At the r²SCAN-D4//ωB97X-D3(BJ) level, the electron-impact fragmentation of TaFCl$_3$ gas into the cation TaCl$_3$⁺ and the atomic anion F⁻ (remark: not checked against measurements) shows a thermochemical threshold at 0 K of 10.16 eV.